According to r2SCAN ΔSCF on r2SCAN+rVV10 geometries, a surface O atom (bonded to Si, and to Sb of the adsorbate; 0.3 Å below the adsorbate-free surface's top heavy atom) beside the adsorbed product of the step O-H* + Sb(OEt)3 → O-Sb(OEt)2* + EtOH on α-cristobalite SiO2(101) with 4.9 Q³ silanols/nm² (surface concentration Γ = 0.61 nm⁻²) (remark: its lab check passed, but had no case like this; the product may have lower forms) has an initial-state O 1s chemical shift referenced to the substrate signal of -0.33 eV.
At the r2SCAN ΔSCF on r2SCAN+rVV10 geometries level, an O atom (bonded to H and O, and to Hf of the surface) of intact adsorbed H2O2 on bare monoclinic HfO2(001) (coverage 0.95 per nm²) (remark: not checked against measurements; the surface is metastable, as it has a lower form; at best metastable, as a reacted form is lower; a bond of the surface opens) shows an initial-state O 1s binding-energy shift referenced to O with H and O neighbors in gas-phase H2O2 of 2.55 eV.